Computed values

According to RPBE ΔSCF on r²SCAN+rVV10 geometries, an N atom (in C5H4N; bonded to 2 C, and to Ir of the surface) of reacted pyridine (split into C5H4N (on Ir and O) and H (on Ir)) on Ir(111) slab with a p(2×2) array of O adatoms in threefold fcc positions (¼ monolayer) (adsorbate coverage of 0.98 per nm²) (remark: not checked against measurements; other products may be lower) has a core-level N 1s binding-energy shift (relative to N bonded to 2 C in gaseous pyridine, after adding the adsorbate-free surface's work function) of -0.16 eV.
According to transition-state theory on rev-vdW-DF2//r²SCAN+rVV10, the reaction Mo(cht)(CO)3 → C10H7MoO3* + H* (by C-H scission; Mo(cht)(CO)3 = tricarbonyl(cycloheptatriene)molybdenum) at a full inhibitor layer of (dimethylamino)trimethylsilane (bound by SiMe3(NMe2) → SiC5H14N* + ½ H2; 2.0 per nm²), less one molecule per cell, on clean W(110) surface (10 Pa gas pressure, 1.48 nm² cell) (remark: not checked against measurements; an unconfirmed saddle; assumes that the H is carried off; other bonds change too; with estimated vibrations) has a log10 of the site-normalized net reaction rate in s⁻¹ at 150 °C, with competing channels neglected of 4.1, a log10 of the site-normalized net reaction rate in s⁻¹ at 250 °C, with competing channels neglected of 4.1 and a log10 of the site-normalized net reaction rate in s⁻¹ at 350 °C, with competing channels neglected of 4.1.
According to r²SCAN+rVV10, the reaction S(surface) + 1/2 Cl2(g) → Cl(surface) + 1/2 S2(g) on MoS2 monolayer with Cl on 8.6 S sites per nm² (1.40 nm² supercell) (remark: not checked against measurements; a rebuilt layer, which a real surface needn't reach) has a mean ΔE_rxn from zero up to this coverage of 1.04 eV.
At the PBE0-D3(BJ)//ωB97X-D3(BJ) level, electron-impact ion-pair formation of Pd⁺ and I⁻ from gas-phase PdI (remark: not checked against measurements) shows an Eth (thermochemical, 0 K) of 7.51 eV.
At the GGA-PBEsol level, the [11-2]-oriented open step edge on the (111) face of CoSi2 (fluorite structure, unreconstructed, terrace ending in a whole Si-Co-Si layer, one layer high, from the vicinal (153) surface with terraces 5.6 Å wide, second lowest-energy edge termination in PBEsol at midway chemical potentials, whose least coordinated atom is Si with 5 neighbours, stoichiometric, mean over the Si atoms with 7 neighbours within 2.76 Å) shows an atomic shift from the bulk-truncated position perpendicular to the vicinal plane (positive toward the vacuum) of -0.05 Å and a mean bond strain with respect to the bulk crystal of -1.1 %.
According to PBEsol + Boltzmann transport with electron-phonon scattering, VIr3 (Pm-3m) (remark: the same calculation in r2SCAN missed its lab check on Hall coefficients for a constant mean free path) has a normal Hall coefficient at 295 K (low field, negative for n-type conduction) of 2.97 ×10⁻¹⁰ m³/C and a 295 K carrier Hall mobility (phonon scattering only) of 27 cm² V⁻¹ s⁻¹.
At the B3LYP-D4/C-PCM level, the second transition state in the aqueous oxidation of the Si-Si bond of SiH(OSiH3)(SiH3)-SiH3 (a cluster model of silicon's native oxide) by H2O2 (3 further explicit waters, etchant at 1 mol/L, multistep oxidation; at this point: Si-O forms, Si-Si breaks, O-O breaks and 2 H transfers) shows an interatomic distance r(Si-Si) for the bond to the departing group of 2.451 Å and an imaginary frequency (absolute value) of 474 cm⁻¹.
According to LAK on r²SCAN geometries, a Zn atom (bonded to 4 O; 3.69 Å from the defect) at an O vacancy (charge 0; the missing O was bonded to 1 In, 1 Ga and 2 Zn; nearest metals Zn at 1.6 Å, Ga at 1.8 Å, Zn at 1.8 Å, In at 2.9 Å and Zn at 3.4 Å) in amorphous 2:1:2 indium-gallium-zinc oxide (remark: such values missed their lab check; a learned potential made the glass; the sign means little, as η is near 1) has a ⁶⁷Zn NMR quadrupolar coupling parameter C_Q of -27.7 MHz.
At the r²SCAN+rVV10//rev-vdW-DF2 level, Co(0001) with adsorbed ZnCl2 (remark: the same calculation in rev-vdW-DF2 missed its lab check; some starts fell apart, so it may be short-lived) shows an adsorption energy E_ads (negative = bound) of -1.78 eV and a formation energy E_f with respect to solid zinc and gaseous HCl and H2 of -2.51 eV.
According to r2SCAN meta-GGA, substitutional Ir on the W site in amorphous W2C (averaged over the different sites) (remark: not checked against measurements; a learned potential made the glass; sites were chosen for an easy hop of the host's atom) has a vacancy binding energy, Eb, with a neighbouring W vacancy (positive if attractive) of -0.17 eV, a jump barrier into an adjacent tungsten vacancy of 0.53 eV and an excess activation energy of vacancy-mediated hopping over W's own (hop barrier difference less vacancy binding) of -0.14 eV.
At the r²SCAN + T-matrix and Boltzmann transport level, silicon-site sodium in 3C-SiC (defect conc. 1E20/cm³, zero charge, 3 unpaired e⁻) (remark: this method missed its lab check; leaves out scattering by the defect's spin or reorientation; may not be converged in the phonon mesh; the change in the bonds probably reaches beyond the atoms calculated) shows a lattice thermal conductivity at 300 K with defect scattering from the mass difference only of 490 W/(m K) and a phonon thermal conductivity at 300 K with defect-induced force-constant changes but no mass difference of 220 W/(m K).
According to DD-PBE0, interstitial O in amorphous In-Zn oxide (In:Zn = 1:1) (at a site where it rests at charge 0 as a peroxide ion, with O bonded to Zn at 2.16 Å, In at 2.18 Å, In at 2.30 Å, and O bonded to Zn at 2.16 Å, In at 2.16 Å, In at 2.39 Å) (remark: a learned potential made the glass; not checked against measurements, and a related check on crystals missed; a single hole may be bound too weakly; one site in one model; a lower form of another sort isn't counted) has an acceptor level (0/-1) below Ec of 0.40 eV, a double acceptor level (-1/-2) below Ec of 1.58 eV, an acceptor level (0/-1) above Ev of 2.33 eV and a double acceptor level (-1/-2) above Ev of 1.16 eV.